Task: estimate the DD-RSH-CAM result for the point defect Si$_{B}$ in silver metaborate (Cc).
Answer: charge-state transition level (1+/0) referenced to the VBM 1.99 eV, charge-state transition level (1+/0) under the CBM 2.57 eV, charge-state transition level (0/1-) referenced to the VBM 2.32 eV and charge-state transition level (0/1-) under the CBM 2.25 eV

Task: estimate the HSE06 result for the point defect v$_{N}$ in zinc carbodiimide (I$\bar{4}$2d).
Answer: charge-state transition level (1+/0) referenced to the VBM 3.31 eV, charge-state transition level (1+/0) under the CBM 1.61 eV, charge-state transition level (0/1-) referenced to the VBM 3.40 eV and charge-state transition level (0/1-) under the CBM 1.52 eV

Task: estimate the r²SCAN+rVV10 with HSE06 band edges result for the point defect Pr$_{Zn}$ in ordered Mg$_{0.5}$Zn$_{0.5}$Se (Cm) (Wyckoff position 2a (0.49, 0, 0.49)) (remark: further charges may be stable; 4f levels left out).
Answer: charge-state transition level (1+/1-) referenced to the VBM 2.89 eV and charge-state transition level (1+/1-) under the CBM 0.11 eV

Q: What does r²SCAN with HSE06 band edges give for the point defect Tb$_{i}$ in TbLiSe$_{2}$ (R$\bar{3}$m) (remark: further charges may be stable; 4f levels left out)?
A: The charge-state transition level (3+/2+) referenced to the VBM is 2.17 eV, the charge-state transition level (3+/2+) under the CBM is 0.14 eV, the charge-state transition level (2+/1+) referenced to the VBM is 2.24 eV, the charge-state transition level (2+/1+) under the CBM is 0.06 eV, the charge-state transition level (1+/0) referenced to the VBM is 2.29 eV and the charge-state transition level (1+/0) under the CBM is 0.02 eV.

Task: estimate the DD-RSH-CAM result for N on S's site in La3BeAlS7 (P63) (site 6c at 0.08 0.22 0.55).
Answer: charge-state transition level (1+/1-) referenced to the VBM 1.36 eV and charge-state transition level (1+/1-) under the CBM 1.97 eV

Task: estimate the HSE06 result for Cu on Zn's site next to a vacancy of O in wurtzite ZnO (P63mc).
Answer: charge-state transition level (2+/1+) referenced to the VBM 1.59 eV, charge-state transition level (2+/1+) under the CBM 0.94 eV, charge-state transition level (1+/1-) referenced to the VBM 1.94 eV and charge-state transition level (1+/1-) under the CBM 0.59 eV

Task: estimate the r²SCAN+rVV10 with HSE06 band edges result for In on Cd's site in CdS (P63mc) (site 2b at 1/3 2/3 0.17).
Answer: charge-state transition level (1+/0) referenced to the VBM 2.14 eV and charge-state transition level (1+/0) under the CBM 0.03 eV

Task: estimate the HSE06 result for the point defect S$_{i}$ in ordered BaSe$_{0.8}$S$_{0.2}$ (Immm).
Answer: charge-state transition level (2+/0) referenced to the VBM 0.13 eV, charge-state transition level (2+/0) under the CBM 2.71 eV, charge-state transition level (0/2-) referenced to the VBM 2.53 eV and charge-state transition level (0/2-) under the CBM 0.30 eV

Q: What does HSE06 give for Tm on Pb's site in rock-salt PbTe (remark: further charges may be stable; 4f levels left out)?
A: The charge-state transition level (1+/0) referenced to the VBM is 1.15 eV and the charge-state transition level (1+/0) under the CBM is 0.00 eV.

Q: What does HSE06 give for the point defect O$_{S}$ in cinnabar (mercury(II) sulfide) (P3$_{2}$21)?
A: The charge-state transition level (2+/0) referenced to the VBM is 0.53 eV and the charge-state transition level (2+/0) under the CBM is 1.73 eV.

Task: estimate the r²SCAN+rVV10 with HSE06 band edges result for the point defect v$_{Mg}$ in ordered MgTe$_{0.5}$Se$_{0.5}$ (Cm) (Wyckoff position 2a (0.23, 0, 0.74)).
Answer: charge-state transition level (1-/2-) referenced to the VBM 1.75 eV and charge-state transition level (1-/2-) under the CBM 1.26 eV

Task: estimate the HSE06 result for the point defect v$_{Se}$ in Ga$_{2}$Ag$_{2}$Se$_{3}$S (C2) (Wyckoff position 4c at (0.24, 0.24, 0.27)).
Answer: charge-state transition level (2+/0) referenced to the VBM 0.73 eV, charge-state transition level (2+/0) under the CBM 0.92 eV, charge-state transition level (0/1-) referenced to the VBM 1.35 eV and charge-state transition level (0/1-) under the CBM 0.29 eV

Task: estimate the DD-RSH-CAM result for S vacancy in Ag2CdGeS4 (Pmn21) (site 4b at 0.23 0.83 0.88) (remark: further charges may be stable).
Answer: charge-state transition level (2+/0) referenced to the VBM 1.01 eV and charge-state transition level (2+/0) under the CBM 1.26 eV

Task: estimate the HSE06 result for the point defect N$_{Se}$ in zinc-blende beryllium selenide (F$\bar{4}$3m).
Answer: charge-state transition level (0/1-) referenced to the VBM 0.20 eV and charge-state transition level (0/1-) under the CBM 3.29 eV

Q: What does HSE06 give for the point defect S$_{Cl}$ in scandium oxide chloride (Pmmn)?
A: The charge-state transition level (3+/1+) referenced to the VBM is 0.87 eV, the charge-state transition level (3+/1+) under the CBM is 5.13 eV, the charge-state transition level (1+/0) referenced to the VBM is 2.08 eV, the charge-state transition level (1+/0) under the CBM is 3.92 eV, the charge-state transition level (0/1-) referenced to the VBM is 2.83 eV and the charge-state transition level (0/1-) under the CBM is 3.17 eV.

Q: What does HSE06 give for the point defect Pt$_{i}$ in platinic oxide (P6$_{3}$mc)?
A: The charge-state transition level (3+/2+) referenced to the VBM is 0.60 eV, the charge-state transition level (3+/2+) under the CBM is 2.44 eV, the charge-state transition level (2+/1+) referenced to the VBM is 1.02 eV, the charge-state transition level (2+/1+) under the CBM is 2.03 eV, the charge-state transition level (1+/0) referenced to the VBM is 1.82 eV and the charge-state transition level (1+/0) under the CBM is 1.22 eV.

Q: What does r²SCAN with HSE06 band edges give for F vacancy in Na2CaZrSi2O7F2 (P21/c) (site 4e at 0.13 0.61 0.52) (remark: further charges may be stable)?
A: The charge-state transition level (1+/0) referenced to the VBM is 5.34 eV and the charge-state transition level (1+/0) under the CBM is 1.39 eV.

Q: What does r²SCAN with HSE06 band edges give for interstitial O in LiBO2 (I-42d)?
A: The charge-state transition level (2+/1+) referenced to the VBM is 0.54 eV, the charge-state transition level (2+/1+) under the CBM is 8.67 eV, the charge-state transition level (1+/0) referenced to the VBM is 1.79 eV, the charge-state transition level (1+/0) under the CBM is 7.42 eV, the charge-state transition level (0/2-) referenced to the VBM is 4.99 eV and the charge-state transition level (0/2-) under the CBM is 4.22 eV.

Task: estimate the HSE06 result for the point defect Sb$_{Se}$ in BaB$_{2}$Se$_{6}$ (Cmce) (16g site at (0.21, 0.19, 0.59)).
Answer: charge-state transition level (1+/0) referenced to the VBM 0.95 eV, charge-state transition level (1+/0) under the CBM 1.76 eV, charge-state transition level (0/1-) referenced to the VBM 1.35 eV and charge-state transition level (0/1-) under the CBM 1.36 eV

Q: What does r²SCAN+rVV10 with HSE06 band edges give for the point defect H$_{i}$ in Bi$_{2}$Ca$_{2}$Se$_{5}$ (P$\bar{3}$m1)?
A: The charge-state transition level (1+/1-) referenced to the VBM is 1.06 eV and the charge-state transition level (1+/1-) under the CBM is 0.38 eV.

Q: What does r²SCAN with HSE06 band edges give for the point defect Cl$_{O}$ in LuSeO$_{3}$F (P2$_{1}$/m) (atomic position 2e: 0.08, 0.25, 0.47)?
A: The charge-state transition level (1+/0) referenced to the VBM is 2.23 eV, the charge-state transition level (1+/0) under the CBM is 3.18 eV, the charge-state transition level (0/1-) referenced to the VBM is 3.21 eV and the charge-state transition level (0/1-) under the CBM is 2.20 eV.

Q: What does HSE06 give for N on O's site in YBO2Se (Cmc21) (site 4a at 0 0.03 0.08)?
A: The charge-state transition level (0/1-) referenced to the VBM is 0.12 eV and the charge-state transition level (0/1-) under the CBM is 3.16 eV.

Q: What does r²SCAN+rVV10 with HSE06 band edges give for the point defect N$_{Se}$ in Ca$_{2}$SrSe$_{3}$ (P$\bar{3}$m1) (2d position, fractional coordinates 1/3, 2/3, 0.82)?
A: The charge-state transition level (2+/0) referenced to the VBM is 0.38 eV, the charge-state transition level (2+/0) under the CBM is 2.59 eV, the charge-state transition level (0/1-) referenced to the VBM is 1.05 eV and the charge-state transition level (0/1-) under the CBM is 1.92 eV.

Q: What does HSE06 give for the point defect v$_{Te}$ in BiTeO$_{4}$ (C2) (remark: further charges may be stable)?
A: The charge-state transition level (1-/2-) referenced to the VBM is 1.99 eV and the charge-state transition level (1-/2-) under the CBM is 1.75 eV.

Task: estimate the r²SCAN with HSE06 band edges result for N on As's site in TaRuAs (F-43m) (remark: further charges may be stable).
Answer: charge-state transition level (2+/0) referenced to the VBM 0.08 eV, charge-state transition level (2+/0) under the CBM 1.25 eV, charge-state transition level (0/1-) referenced to the VBM 0.74 eV, charge-state transition level (0/1-) under the CBM 0.59 eV, charge-state transition level (1-/2-) referenced to the VBM 0.85 eV and charge-state transition level (1-/2-) under the CBM 0.48 eV

Task: estimate the r²SCAN with HSE06 band edges result for the point defect P$_{i}$ in chalcopyrite In$_{0.5}$Ga$_{0.5}$P (I$\bar{4}$2d).
Answer: charge-state transition level (1+/0) referenced to the VBM 0.99 eV, charge-state transition level (1+/0) under the CBM 0.97 eV, charge-state transition level (0/1-) referenced to the VBM 1.28 eV and charge-state transition level (0/1-) under the CBM 0.68 eV

Task: estimate the r²SCAN with HSE06 band edges result for the point defect O$_{i}$ in barium zirconium oxide (I4/mcm) (remark: further charges may be stable).
Answer: charge-state transition level (0/2-) referenced to the VBM 2.52 eV and charge-state transition level (0/2-) under the CBM 2.18 eV

Task: estimate the r²SCAN with HSE06 band edges result for the point defect O$_{i}$ in Zr$_{3}$La$_{4}$O$_{12}$ (P1) (remark: further charges may be stable).
Answer: charge-state transition level (0/2-) referenced to the VBM 1.43 eV and charge-state transition level (0/2-) under the CBM 4.04 eV

Q: What does r²SCAN+rVV10 with HSE06 band edges give for the point defect Sb$_{Cd}$ in chalcopyrite CdSiSb$_{2}$ (remark: further charges may be stable)?
A: The charge-state transition level (2+/1+) referenced to the VBM is 0.04 eV, the charge-state transition level (2+/1+) under the CBM is 0.90 eV, the charge-state transition level (1+/1-) referenced to the VBM is 0.60 eV and the charge-state transition level (1+/1-) under the CBM is 0.34 eV.

Task: estimate the HSE06 result for the point defect v$_{O}$ in monocalcium gallate (Pna2$_{1}$) (Wyckoff position 4a (0.09, 0.13, 0.52)) (remark: further charges may be stable).
Answer: charge-state transition level (2+/0) referenced to the VBM 3.05 eV and charge-state transition level (2+/0) under the CBM 1.82 eV

Q: What does HSE06 give for the (Sn$_{Ga}$ + H$_{i}$) complex in wurtzite gallium mononitride?
A: The charge-state transition level (2+/0) referenced to the VBM is 2.10 eV and the charge-state transition level (2+/0) under the CBM is 1.10 eV.

Q: What does DD-RSH-CAM give for the point defect Va$_{S}$ in VK$_{3}$O$_{3}$S (P2$_{1}$/m) (remark: further charges may be stable)?
A: The charge-state transition level (2+/1+) referenced to the VBM is 0.15 eV, the charge-state transition level (2+/1+) under the CBM is 6.27 eV, the charge-state transition level (1+/0) referenced to the VBM is 3.85 eV and the charge-state transition level (1+/0) under the CBM is 2.56 eV.